First-principles data

## InMnI3, (110) film, about 8 Å thick (on the ordered crystal's own axes), with Br for the outermost I
PBEsol+DMFT results
maximum long-time d-shell magnetic moment in the paramagnetic phase: 4.841 μ_B
maximum short-time (τ = 0) d-shell moment: 4.857 μ_B

## YIr2B2 (Fddd), (010) surface, 9.2 Å film
DFT (PBEsol) results
surface energy per unit area: 2.13 J/m²